At the PBE+SOC level, a 2D slab of GeTe shows a calculated band gap of 0.55 eV.
According to LDA, Sn2GeSi [R3m] (-2% uniaxial strain along [0001]) has a calculated band gap of 0.00 eV.
According to HSE03, Sr2TiSnO6 [I4/m] has a calculated band gap of 4.17 eV.
According to HSE06@PBE, Zr3Ge3N8 [R3] (on the lattice of Zr3Si3N8) has a calculated band gap of 3.58 eV.
According to r2SCAN, BiNbTe4 [P2_1/m] has a calculated band gap of 0.00 eV.
According to HSE03, W2MoSi6 [C222] has a calculated band gap of 0.18 eV.
At the WC level, Ca2NH [P-3m1] shows a calculated band gap of 1.60 eV.
According to MS2, Y3LuO6 [R3] (+3.6% biaxial strain in the (0001) plane, other dimensions held) has a calculated band gap of 4.10 eV.